DFT results

Compound	System	Method	Result
clean (110) surface of GaAs	neutral Zn atom on Ga's site, surface cell area 1.35 nm²	r2SCAN+rVV10	average Zn–host bond length in the topmost atomic layer 2.40 angstrom; average Zn–host bond length for Zn in the second atomic layer 2.47 angstrom; avg. Zn-host bond length (Zn in atomic layer 3) 2.44 angstrom; mean length of the Zn atom's bonds to the host (in the fourth atomic layer) 2.43 Å; average Zn–host bond length for Zn in the sixth atomic layer 2.43 angstrom
clean (101̄0) surface of AlN	reaction Zn (adatom) + Al (top layer) → Zn (top layer) + Al (adatom) (incorporation of an adatom), surface cell area 1.23 nm²	r2SCAN+rVV10	average bond length between the Zn adatom and the host atoms 2.63 angstrom; average bond length between Zn in the topmost layer and the host atoms 1.94 angstrom